Task: estimate the hybrid DFT (HSE06) result for the ZnEuSbF (101) surface [P4/nmm] (7.7 Å thick layer).
Answer: ionization potential (IP) 4.21 eV

Q: What does DFT (r2SCAN) give for the GaB3N3P (11-20) surface [P3m1] (5.8 Å thick layer)?
A: The ionization potential (IP) is 4.98 eV.

Task: estimate the vdW-DF2 result for the ordered Tl2S0.5Se0.5 (010) surface [C2/m] (6.5 Å thick layer).
Answer: ionization potential (IP) 4.48 eV

Q: What does DFT (PBEsol) give for the CdAuCs2O (010) surface [P21/m] (4.9 Å thick layer)?
A: The ionization potential (IP) is 2.88 eV.

Task: estimate the DFT (PBEsol) result for the LiKS (100) surface [P4/nmm] (17.1 Å thick layer).
Answer: ionization potential (IP) 4.15 eV

Task: estimate the hybrid DFT (HSE06) result for the (100) surface of AgMnO2 [C2/m] (10.7 Å film) (remark: not the ground state).
Answer: ionization potential (IP) 5.79 eV

Q: What does r2SCAN+SOC give for the Pd3K2Te4 (001) surface [Fmmm] (6.7 Å thick layer)?
A: The ionization potential (IP) is 3.60 eV.

Task: estimate the HISS+SOC result for the Al2BPAs2 (11-20) surface [P3m1] (7.5 Å thick layer).
Answer: ionization potential (IP) 5.87 eV

Q: What does r2SCAN+rVV10 give for the SnGe2 (001) surface [Imma] (6.0 Å thick hydrogen-passivated film)?
A: The ionization potential (IP) is 4.58 eV.

Q: What does r2SCAN+rVV10 give for a sheet of gamma-InSe [R3m] (1 layer)?
A: The ionization potential (IP) is 6.21 eV.

Task: estimate the TASK result for the (010) surface of BaWN3 [C2/m] (5.8 Å film).
Answer: ionization potential (IP) 2.19 eV

Q: What does DFT (PBEsol) give for an isolated sheet of SnCu2Cl6?
A: The ionization potential (IP) is 5.97 eV.

Task: estimate the DFT (r2SCAN) result for an isolated sheet of YSiTe3.
Answer: ionization potential (IP) 5.99 eV

Task: estimate the TASK result for a sheet of N2S3Cl2 [P21] (1 layer) (remark: doubtful).
Answer: ionization potential (IP) 6.43 eV

Q: What does PBEsol+D3(BJ) give for an isolated sheet of Ga5InTe4S2 [Cm] (number of layers: 1) (remark: doubtful)?
A: The ionization potential (IP) is 5.25 eV.

Q: What does MS0 give for a neutral zirconium-on-hafnium antisite defect (Zr_Hf) (5-fold site) in a sheet of ZrHf4S8Te2 (calculated in a cell of 30 atoms)?
A: The ionization potential (IP) is 5.29 eV.

Task: estimate the HSE12+SOC result for the (010) surface plane of calcium tungsten oxide (CaWO4) [P2/c] (5.8 Å thick layer).
Answer: ionization potential (IP) 8.96 eV

Task: estimate the DFT (r2SCAN) result for the InSc2N3 (010) surface [Pmmn] (9.1 Å thick layer).
Answer: ionization potential (IP) 4.02 eV

Q: What does WC give for the (010) surface of ZrGeO4 [P21/c] (4.7 Å film)?
A: The ionization potential (IP) is 7.49 eV.

Q: What does HSE12s give for an isolated sheet of arsenic(III) oxide (As2O3) [C2] (3-layer)?
A: The ionization potential (IP) is 6.72 eV.

Task: estimate the MS-B86bl result for an isolated sheet of GaSeF [Pnnm] (number of layers: 1).
Answer: ionization potential (IP) 7.63 eV

Q: What does DFT (PBEsol) give for the Zn5MgO6 (100) surface [C2/m] (12.8 Å thick layer)?
A: The ionization potential (IP) is 5.14 eV.

Q: What does DFT (PBEsol) give for the CrUO4 (001) surface [P21/c] (10.7 Å thick layer)?
A: The ionization potential (IP) is 3.45 eV.

Task: estimate the DFT (PBEsol) result for the GaZnAgSe3 (010) surface [Cm] (10.0 Å thick layer).
Answer: ionization potential (IP) 5.52 eV

Q: What does DFT (r2SCAN) give for the SnAg2BeS4 (100) surface [I-42m] (7.9 Å thick layer)?
A: The ionization potential (IP) is 5.48 eV.

Task: estimate the DFT (r2SCAN) result for the (100) surface of CsAc2F7 [Cmmm] (15.5 Å film).
Answer: ionization potential (IP) 7.84 eV

Task: estimate the r2SCAN+rVV10 result for an isolated sheet of Ti2ZrHfSe8 [C2/m] (number of layers: 1).
Answer: ionization potential (IP) 5.61 eV

Q: What does rev-vdW-DF2 give for a sheet of Sc2CF2 [R-3m] (1 layer)?
A: The ionization potential (IP) is 5.18 eV.

Task: estimate the vdW-DF3-opt1 result for the CuScSSe (100) surface [C2/m] (18.6 Å thick layer).
Answer: ionization potential (IP) 4.90 eV

Task: estimate the DFT (r2SCAN) result for the (001) surface of celestine (SrSO4) [Pnma] (10.3 Å film).
Answer: ionization potential (IP) 7.31 eV

Q: What does hybrid DFT (HSE06) give for the TlLi2AsI6 (10-10) surface [R-3] (8.3 Å thick layer)?
A: The ionization potential (IP) is 6.62 eV.

Q: What does GAM give for the (11-20) surface of GaAl3N2P2 [P3m1] (8.7 Å film)?
A: The ionization potential (IP) is 5.12 eV.